DFT results

We ran the study of adsorption in HSE06+D4 (starting from r2SCAN's structures) on a (0001) slab of AlCu$_{5}$ (P$\bar{6}$2m) and found that its S adsorption energy (HSE06+D4) is -1.55 eV.

When Ga$_{2}$Co$_{5}$Tc (I4/mmm) is calculated with r²SCAN, the K$_{0}$ is 193 GPa.

We ran r²SCAN on Zn$_{7}$Pt$_{4}$La$_{3}$ (C2/m) and found that its volume per atom is 19.1 Å3/atom.

We ran r²SCAN on a (11$\bar{2}$0) slab of Ni$_{2}$CaF$_{6}$ (P$\bar{3}$1m) and found that its surface formation energy is 0.79 J/m².